* diffusion of the Si vacancy along the (011) twin boundary in MnP-type NiSi: GGA-PBEsol (remark: not checked against measurements) point-defect segregation energy from bulk NiSi (negative if exothermic) -0.29 eV